An O atom (bonded to 5 Zn at 2.04 to 2.13 Å) in amorphous indium-zinc oxide (1:5 In:Zn) (defect-free, quenched sample 1) was studied in r2SCAN meta-GGA (remark: such values missed their lab check; a learned potential made the glass), where its quadrupole coupling C_Q of ¹⁷O equals 1.35 MHz and its field-gradient asymmetry η equals 0.20.
Within r²SCAN+rVV10 with PBEsol's Born charges and ε∞, perovskite SrTiO3 with 4 Ba for Sr in 8 formula units (one quasi-random cell, (001) film clamped to the lattice of SrMoO3, space group Cc, pseudocubic axes a ≤ b, single domain at 0 K and fixed strain) (remark: this method missed its lab check; for one orientation of the dopants; seems to include a switch that may be irreversible; the cell is polar, so this may be a frozen ferroelectric's response; omits the quantum motion that keeps real SrTiO3 non-polar) is found to have a permittivity between fields of ±1 MV/cm (normal to the film) of 239, a polarization induced by 1 MV/cm (normal to the film, in the stiffer sense) of 9.35 μC/cm² and an energy density stored at 1 MV/cm (normal to the film, in the stiffer sense) of 3.82 J/cm³.